First-principles data

SbAlO3 in R3m was studied in DFT-PBEsol, where its hole mass (harmonic mean over directions) equals 1.192 m_e and its median energy of the optical transitions equals 6.417 eV.
Within r²SCAN+rVV10, LaCrH6 in R-3m (remark: not the ground state) is found to have a hole mass (harmonic mean over directions) of 0.370 m_e and a largest spin moment on one atom of 2.146 μB.